Computed values

B5AlN4P2 [No. 146], +1% biaxial strain in the (0001) plane, other dimensions held
functional: DFT-LDA
hole mass (harmonic mean over directions): 0.935 m_e

C7H8Te [No. 4], on the lattice of C7H8Se
functional: r2SCAN+rVV10
hole mass (harmonic mean over directions): 2.024 m_e

Ba2Bi2O7 [C2/m], -1.2% biaxial strain in the (010) plane
functional: GGA-PBEsol
remark: doubtful
hole mass (harmonic mean over directions): 2.022 m_e

C10H10Ru [Pnma]
functional: TASK
hole mass (harmonic mean over directions): 5.838 m_e

Ba2HfZrF12 [No. 21]
functional: r²SCAN
remark: doubtful
hole mass (harmonic mean over directions): 1.879 m_e

Cd2LuSbO6 [No. 12]
functional: r²SCAN
remark: doubtful
hole mass (harmonic mean over directions): 2.147 m_e

MgSc2SnO6 [No. 146]
functional: HSE
remark: doubtful
hole mass (harmonic mean over directions): 1.610 m_e

Hf2CN4 [No. 164], +1% biaxial strain in the (0001) plane
functional: GGA-PBEsol
hole mass (harmonic mean over directions): 1.199 m_e
energy relative to the unstrained cell: 2.259 meV/atom
mean in-plane stress, positive in tension: 3.127 GPa

Cs2HfClBr5 [I4mm], on the lattice of Cs2TiClBr5
functional: r²SCAN
remark: doubtful
hole mass (harmonic mean over directions): 1.226 m_e

Na2YScTe4 [No. 10]
functional: GGA-PBEsol
hole mass (harmonic mean over directions): 0.286 m_e
shear modulus (Hill average): 20.16 GPa
Young's modulus (Hill average): 50.42 GPa
Poisson's ratio (Hill average): 0.250
longitudinal speed of sound in a polycrystal: 3.524 km/s

TiW2O8 [No. 164], on the lattice of ZrW2O8
functional: r2SCAN+D3(BJ)
remark: doubtful: it relaxed to a cell whose proportions differ from the given one's by over 8%
hole mass (harmonic mean over directions): 3.608 m_e

PbBe3S3Se [No. 25]
functional: WC
hole mass (harmonic mean over directions): 0.461 m_e

Sr3WO6 [No. 225]
functional: r²SCAN
remark: doubtful
hole mass (harmonic mean over directions): 1.775 m_e

HfSiC2 [No. 186]
functional: DFT-LDA
hole mass (harmonic mean over directions): 1.044 m_e

Ba2CePuO6 [Fm-3m]
functional: HSE
hole mass (harmonic mean over directions): 2.244 m_e
largest spin moment on one atom: 4.099 μB

InAl5P2As4 [No. 156], -1% biaxial strain in the (0001) plane
functional: GGA-PBEsol
hole mass (harmonic mean over directions): 0.264 m_e
median energy of the optical transitions: 4.286 eV
energy relative to the unstrained cell: 2.322 meV/atom
mean in-plane stress, positive in tension: -1.624 GPa